Simulation summary

PBEsol predicts that YZnPb (space group Imma, No. 74) has an electronic DOS in a window of about ±0.2 eV centered on the Fermi energy of 0.682 states/eV per atom.